crystal; case; method; remark; C_Q(⁷¹Ga) [MHz]
reduced-density amorphous InGaZnO4 (ρ = 4.75 g cm⁻³); "Ga atom (bonded to 4 O; 3.27 Å from the defect) at interstitial H (charge -1; as H on metal; nearest metals Zn at 1.7 Å, In at 1.8 Å, Zn at 2.9 Å, In at 3.2 Å and Ga at 3.3 Å)"; LAK on r²SCAN geometries; "such values missed their lab check; a learned potential made the glass; usually not the lowest form at this charge; the sign means little, as η is near 1"; -16.3